Simulation summary

Be2SiO4 (space group R-3) was studied in PBEsol, where its ε_inf equals 2.91. chalcopyrite ZnGeAs2 (space group I-42d, #122) was studied in OFR2, where its aggregate shear modulus equals 42.3 GPa, its aggregate Young's modulus equals 105 GPa, its Poisson's ratio (polycrystalline average) equals 0.241, its single-crystal elastic constant C11 equals 107 GPa, its single-crystal elastic constant C12 equals 49.6 GPa and its single-crystal elastic constant C13 equals 47.9 GPa.